First-principles data

crystal & symmetry & case & theory & Au quadrupole splitting [mm/s] \\
\hline
AuBi2 & Fm-3m & 197Au Mössbauer spectrum & r2SCAN+rVV10 & 0.00 \\